Calculated properties

CCSD(T) with measured sublimation enthalpies gives the reaction Rh(cod)Cp(g) + 1/9 (CH3)3CNH2(g) → Rh(s) + 5/6 cod(g) + 7/6 CpH(g) + 5/18 CH3CCH(g) + 1/9 HCN(g) (cod: 1,5-cyclooctadiene) a reaction enthalpy at 298 K of 1.24 eV.